Simulation summary

r2SCAN gives Cu diffusing by the vacancy mechanism in RuAl (#221) (substituting for Al, as a complex with a vacant Al site) (remark: this method missed its lab check; a structure wasn't relaxed in its final electronic state; an upper bound; the vacancy wasn't relaxed in its final electronic state) an extrinsic diffusion activation energy (fixed vacancy concentration) of 3.24 eV.

ωB97M-V//ωB97X-D3(BJ) predicts that GaClI⁺ → GaCl⁺ + I (gas phase) (remark: not checked against measurements) has a dissociation energy at 0 K of 2.94 eV.

rev-vdW-DF2 predicts that the band of the bend of OH bonded to two Al (the 3rd highest in wavenumber of 3 such; 2 modes per cell) at the reacting site before the step O-H* + MoF6 → O-MoF5* + HF on hydroxylated α-Al2O3(0001) (15.3 bridging OH/nm²) (slab model with a cell area of 1.4 nm²) (remark: not checked against measurements; less sure, as it couples to atoms that were held) has a surface-normal component of the infrared intensity per cell of 5.9 km/mol.

HSE06 predicts that Hf-site C (CHf) in ordered Hf0.5Zr0.5O2 (#4) (ordered phase of the alloy) (remark: a charge may not be stable; the carriers may be the host's own; the host's gap may be too narrow) has a charge-state transition level (+3/+4) referenced to the VBM of 0.69 eV, a charge-state transition level (+3/+4) under the CBM of 5.06 eV, a charge-state transition level (+2/+3) referenced to the VBM of 0.75 eV and a charge-state transition level (+2/+3) under the CBM of 5.00 eV.

r2SCAN gives oxygen-vacancy–nitrogen complex near the interface of an amorphous Al2O3 film on amorphous InGaZnO4 (distance from interface 2 into the amorphous Al2O3: 2.0 Å) (remark: one site in one model; a lower structure may be missing; its depth differs with its charge; not checked against measurements) an energy required to remove the N atom to a free neutral atom at fixed defect charge +2 of 1.12 eV, a nitrogen binding energy (positive when bound, relative to the free atom) for EF at the top of the valence band of amorphous InGaZnO4 of 1.12 eV and a binding energy Eb referenced to an isolated N atom, positive for a bound state, for the Fermi level at the middle of the amorphous InGaZnO4 band gap of 1.44 eV.

a collision-limit estimate on PBE0-D3(BJ) predicts that the gas-phase reaction NbCl4(OSiMe3) → NbCl4 + OSiMe3 (remark: not checked against measurements) has a log₁₀ of the upper-bound high-pressure-limit rate coefficient in s⁻¹ at 200 °C of -22.6, a log₁₀ of the upper-bound high-pressure-limit rate coefficient in s⁻¹ at 300 °C of -15.2 and a log₁₀ of the upper-bound high-pressure-limit rate coefficient in s⁻¹ at 400 °C of -10.0.

ωB97M-V//ωB97X-D3(BJ) gives the gas-phase reaction between Al(C2H5)3 and OH yielding Al(C2H4)(C2H5)2 and H2O by abstraction an Eckart tunneling correction factor for the highest transition state at 100 °C of 1, an Eckart tunneling correction factor for the highest transition state at 200 °C of 1, an Eckart tunneling correction factor for the highest transition state at 300 °C of 1 and an Eckart tunneling correction factor for the highest transition state at 400 °C of 1.

RPBE//rev-vdW-DF2 predicts that the reaction CF2* → CF* + F* on Ru(0001) precovered with 3.9 C per nm² (1.02 nm² cell) (remark: the search may have missed a lower arrangement of the layer) has an activation energy (Ea) relative to the adsorbed reactant state of 0.28 eV, an Ea,rev (from separately adsorbed products) of 0.83 eV and a coverage-induced shift of the transition-state energy from its clean-surface value, both relative to the gas phase of 0.27 eV.